DFT results

Crystal, Space group, Method, Heat of formation [eV atom⁻¹], measured
hexagonal LaAuSb (lanthanum gold antimonide), "P-6m2, no. 187", r2SCAN meta-GGA, -1.06, -
Sr3Ge2N2, P21/m, GGA-PBEsol, -0.75, -
rhombohedral Sc2Ti3C5 (scandium titanium carbide), "R-3m, no. 166", r2SCAN meta-GGA, -0.70, -
tetragonal LaYSc intermetallic, "I4mm, no. 107", r2SCAN meta-GGA, 0.08, -
monoclinic AlHTe2, "Pm, no. 6", r2SCAN+D4, -0.25, -
hexagonal LiNbN2 (lithium niobium nitride), "P63/mmc, no. 194", r2SCAN meta-GGA, -1.07, -
tetragonal ZnBr2 (zinc bromide), "I-42d, no. 122", r2SCAN meta-GGA, -1.04, ZnBr2 (I41/acd): formation enthalpy -328.65 kJ/mol (298.15 K)
K3Sb4O10(BO3), P-1, r2SCAN meta-GGA, -1.85, -